{"compound": "product complex for the gas-phase ligand-exchange reaction MoF5 + AlH(CH3)2 → MoHF4 + Al(CH3)2F", "system": "multiplicity: doublet", "method": "r²SCAN-D4//ωB97X-D3(BJ) (ωB97X-V for some structures)", "remark": "not checked against measurements", "relative enthalpy at 298 K (vs. separated reactants) [kJ/mol]": -222.6}
{"compound": "intermediate in the gas-phase ligand-exchange reaction ReF6 + AlCl3 → ReClF5 + AlCl2F", "system": "doublet, with both the old and the new bonds", "method": "PBE0-D3(BJ)//ωB97X-D3(BJ)", "remark": "not checked against measurements; strong spin-orbit coupling is left out", "relative enthalpy at 298 K (vs. separated reactants) [kJ/mol]": -25.5}
{"compound": "product complex for the gas-phase ligand-exchange reaction SiBr4 + In(CH3)3 → SiBr3CH3 + In(CH3)2Br", "system": "singlet spin state", "method": "ωB97M-V//ωB97X-D3(BJ)", "remark": "not checked against measurements", "relative enthalpy at 298 K (vs. separated reactants) [kJ/mol]": -148.3}
{"compound": "intermediate in the gas-phase ligand-exchange reaction TiHI3 + BH3 → TiH2I2 + BH2I", "system": "singlet state, old and new bonds both present", "method": "PW6B95-D3(BJ)//ωB97X-D3(BJ)", "remark": "not checked against measurements", "relative enthalpy at 298 K (vs. separated reactants) [kJ/mol]": -114.5}